Simulation summary

[PBE] monoclinic GeSn3Si2N8 in Pm, no. 6: ΔE_f = -0.08 eV per atom